Computed values

When the hafnium zirconium oxide HfZr₅O₆ [P6̄] is calculated with DFT (PBEsol), the DOS within ~0.4 eV of EF is 0.087 states/eV per atom.
We ran DFT (PBEsol) on HfV3Si8 [Amm2] (+0.75% uniaxial strain along [001]) and found that its DOS within ~0.4 eV of EF is 0.538 states/eV per atom, its E(ε) − E(0) is 0.218 meV per atom and its uniaxial tensile stress (negative in compression) is 0.894 GPa.
When the molybdenum vanadium rhenium sulfide Mo₂VReS₈ [Pmm2] (biaxial ε∥ = -1.2%, (010) plane) is calculated with r2SCAN+D3(BJ), the DOS within ~0.4 eV of EF is 0.395 states/eV per atom, the E(ε) − E(0) is 3.879 meV per atom and the average in-plane stress (tensile positive) is -2.909 GPa.
We ran TPSS on Fe₂PtNi₉ intermetallic [Cmmm] and found that its DOS within ~0.4 eV of EF is 1.008 states/eV per atom, its spin polarization near EF is -54.74 % and its maximum spin magnetic moment on a single atom is 2.874 μB.
We ran DFT (PBEsol) on Ti₃CN₂ [C2/m] (biaxial ε∥ = -3%, (001) plane) and found that its DOS within ~0.4 eV of EF is 0.329 states/eV per atom, its E(ε) − E(0) is 34.29 meV per atom and its average in-plane stress (tensile positive) is -19.97 GPa.
When Zr2CN [P-3m1] is calculated with DFT (r2SCAN), the DOS within ~0.4 eV of EF is 0.220 states/eV per atom.
When Ta2NbCo9 [P-3m1] is calculated with TPSS, the DOS within ~0.4 eV of EF is 0.947 states/eV per atom.
We ran DFT (r2SCAN) on HfVO4 [P21/c] (remark: doubtful: the average over energy may be far from the value at the Fermi level itself, and can even change the other way) and found that its DOS within ~0.4 eV of EF is 0.270 states/eV per atom.
When the molybdenum tungsten oxide MoWO₅ [Amm2] is calculated with DFT (r2SCAN), the DOS within ~0.4 eV of EF is 0.307 states/eV per atom.
We ran DFT (PBEsol) on the hafnium zirconium niobium sulfide HfZr₂NbS₈ [Pmm2] and found that its DOS within ~0.4 eV of EF is 0.225 states/eV per atom.
We ran DFT (PBE) on Ru₅Co intermetallic [P3̄m1] (biaxial ε∥ = -1.5%, (0001) plane) and found that its DOS within ~0.4 eV of EF is 0.967 states/eV per atom, its spin polarization near EF is -4.06 %, its maximum spin magnetic moment on a single atom is 1.188 μB, its E(ε) − E(0) is 12.94 meV per atom and its average in-plane stress (tensile positive) is -10.32 GPa.
When the hafnium titanium tantalum nitride HfTiTaN₃ [P3̄m1] (P3̄m1 ordering, 0% unlike pairs) is calculated with DFT (r2SCAN), the DOS within ~0.4 eV of EF is 0.380 states/eV per atom and the ΔE relative to the P3m1 configuration is 17.80 meV per atom.